| compound | symmetry | case | method | remark | result |
|---|---|---|---|---|---|
| Ge2InGaTe5 | P3m1 | - | PET-MAD-S 1.6 (machine-learned potential) | doubtful: it includes the strain energy of another functional's geometry | formation energy -0.18 eV per atom |
| Sc8Se3Te | P3m1 | - | DFT (LDA) | - | volume 21.9 Å³ per atom |
| trigonal Ag3Cu4Al3 | P3m1, No. 156 | under biaxial strain of +4.5% in the (0001) plane | DFT-r2SCAN | - | volume 15.1 Å³ per atom |
| tetragonal ZrCuPb2 | P4/nmm, No. 129 | - | PET-MAD-S 1.6 (machine-learned potential) | - | formation energy -0.10 eV per atom |
| tetragonal CsInCl4 | P4_2/nmc, No. 137 | under biaxial strain of -0.75% in the (001) plane | DFT-PBEsol | - | electron effective mass 0.58 electron masses |
| orthorhombic CdZnF4 | Cmmm, No. 65 | -2% [100] uniaxial strain | GW (G0W0@PBE) | - | calculated smallest direct gap 6.134 eV |
| monoclinic Ga2NAs | Cm, No. 8 | - | DFT-PBEsol | - | density 5.805 g/cm³; mean distance to the nearest neighbour 2.085 Å; lattice constant a 18.63 Å; lattice constant b 3.568 Å; lattice constant c 5.897 Å; β of the conventional cell 90.20 ° |
| monoclinic TaNb2W3C5 | Cm, No. 8 | under biaxial strain of +2% in the (010) plane | DFT-r2SCAN | - | density of states within about 0.4 eV of the Fermi level 0.387 states/eV per atom; energy relative to the unstrained cell 14.71 meV/atom; mean in-plane stress, positive in tension 9.800 GPa |